KCaUBr₆ in #163 / r2SCAN+U / number of electrons in occupied 3p states per K atom: 6.0 / occupied K 3p band centre relative to the VBM: -14.09 eV / number of electrons in occupied 6d states per U atom: 1.7 / number of electrons in occupied 5f states per U atom: 3.2 / occupied U 5f band centre relative to the VBM: -0.08 eV / number of electrons in occupied 4p states per Br atom: 5.5